DFT results

Q: What does RPBE//rev-vdW-DF2 give for the reaction WH2Cp2(g) + 20 N2O(g) → W(s) + 10 CO2(g) + 6 H2(g) + 20 N2(g) (remark: this method missed its lab check, putting depositions too far uphill)?
A: The E$_{elec}$(products) − E$_{elec}$(reactants) is -48.42 eV, the reaction free energy at 200 °C with each gas at 1 bar is -60.26 eV, the reaction free energy at 300 °C with each gas at 1 bar is -62.36 eV and the reaction free energy at 400 °C with each gas at 1 bar is -64.51 eV.